With r2SCAN+rVV10, we obtain for Ho2PdO4 (Cmce) (remark: 4f levels left out) a computed energy band gap of 0.7 eV.
Calculations on monoclinic Zn5Fe6 (C2/m, no. 12) with DFT (r2SCAN) yield a max. atomic moment of 2.83 μB, a magnetization of 1.24 T, a spin polarization ratio at the Fermi energy (absolute value) of 38 % and a lowest energy among non-FM spin configurations, referenced to FM of 58 meV per magnetic atom.
Calculations on K2Pb(OH)6 (R-3) with r2SCAN+rVV10 yield a fraction of the positive contribution to thermal expansion canceled by modes with negative Grüneisen parameters at 300 K (r2SCAN) of 0.00 %.
Calculations on orthorhombic Mo4O11 (Pmc21, no. 26) with r2SCAN+U yield a density ρ of 3.99 g/cc and an energy above the lowest-energy combination of other phases of 9 meV atom⁻¹.
Calculations on a hexagonal RuHf6Sb2(10-10) slab (P-62m, no. 189) with DFT (r2SCAN) yield a work function of 3.9 eV.
Calculations on rhombohedral Ru2Ba3O9 (R-3c, no. 167) with r2SCAN+DMFT at 600 K, paramagnetic yield a maximum single-axis long-lived local moment of the paramagnetic phase from DMFT of 0.98 μB and a paramagnetic DMFT band gap of 0.0 eV.
With DFT (r2SCAN), we obtain for tetragonal HgLiPS4 (I-4, no. 82) a density ρ of 3.68 g/cc, an energy above the lowest-energy combination of other phases of -1 meV atom⁻¹ and a cohesive energy of 3.05 eV per atom.
Calculations on molybdenite (moly disulfide) (P63/mmc, no. 194) with r2SCAN+rVV10 yield a bulk modulus K of 58 GPa. In the lab, it shows a bulk modulus of 53.4 GPa.
Calculations on orthorhombic AlMnHf (Imma, no. 74) with DFT (r2SCAN) yield a density ρ of 8.66 g/cc, an energy above the lowest-energy combination of other phases of 1 meV atom⁻¹, a cohesive energy of 4.81 eV per atom and an electronic DOS g(EF) of 0.72 per eV per atom.
Calculations on ZrNi4As2 (P42/mnm) with PBEsol+DMFT at 600 K with a fixed double counting, paramagnetic yield a paramagnetic DMFT band gap of 0.0 eV, a m*/m_DFT from DMFT of 1.37, a DMFT electronic specific heat coefficient per formula unit of 22.3 mJ/(mol K²), a largest DMFT instantaneous on-site magnetic moment (z component) of 0.99 μB and a maximum single-axis long-lived local moment of the paramagnetic phase from DMFT of 0.09 μB.
With derived from diffusion Monte Carlo on cohesion (with LDA's fixed nodes) and from the RPA on formation and cohesion (on r2SCAN's orbitals), we obtain for cubic SiP4Se8 (F-43m, no. 216) an amount by which the random phase approximation underestimates the cohesive energy of 0.04 eV per atom.
With DFT (r2SCAN), we obtain for the (014) surface of CeCrN2 (Pnma) (remark: may be polar) a surface energy γ of 1.7 J m⁻².
With r2SCAN+U, we obtain for monoclinic TiMnLa2O6 (P21/c, no. 14) a volume of 13 Å³ per atom.
With r2SCAN+rVV10, we obtain for rhombohedral WBi6O12 (R-3, no. 148) a bulk modulus K of 82 GPa.
Calculations on hexagonal Ni3MnGe2 (P63/mmc, no. 194) with DFT (r2SCAN) yield a shear modulus G of 57 GPa and a modulus of elasticity in tension of 151 GPa.
With the RPA on the volume (on r2SCAN's orbitals), we obtain for triclinic LiCoPO5H (P-1, no. 2) a volume in the random-phase approximation of 8.83 Å³ per atom.